Cr on Hf's site in monoclinic HfO2 in P21/c (charge -1, spin 3/2, about C1 symmetry, nucleus: Hf with 7 O at 2.04 to 2.24 Å, 3.09 Å from the atom with the most spin) was studied in DD-PBE0 on HSE06 geometries (remark: hardly checked against measurements for such a metal; the isotropic part lacks core polarization), where its ¹⁷⁷Hf Fermi contact hyperfine interaction equals 6.48 MHz and its dipolar ¹⁷⁷Hf hyperfine coupling constant T (A∥ = a_iso + 2T) equals 0.26 MHz.